{"compound": "Ti4CN3", "space_group": "Pm-3m, No. 221", "system": "Sc in dilute solid solution", "method": "r2SCAN", "solution energy of Sc [eV]": -2.59, "solution energy of Sc at the solubility limit [eV]": 0.00, "ΔV per Sc atom [Å^3]": 3.2}
{"compound": "Mn3FeSi4", "space_group": "R3, No. 146", "system": "Sc in dilute solid solution", "method": "r2SCAN", "solution energy of Sc [eV]": 0.57, "solution energy of Sc at the solubility limit [eV]": 2.17, "ΔV per Sc atom [Å^3]": 9.8}
{"compound": "Pt2Si3", "space_group": "P63/mmc", "system": "dilute Sc solute", "method": "r2SCAN", "solution energy of Sc [eV]": -2.11, "solution energy of Sc at the solubility limit [eV]": 0.39, "ΔV per Sc atom [Å^3]": 6.3, "binding energy of the scandium–vacancy complex [eV]": -0.21}
{"compound": "Ti3GaC", "space_group": "Cmcm, No. 63", "system": "Sc in dilute solid solution", "method": "PBEsol", "solution energy of Sc [eV]": 0.05, "solution energy of Sc at the solubility limit [eV]": 0.38, "ΔV per Sc atom [Å^3]": 4.6}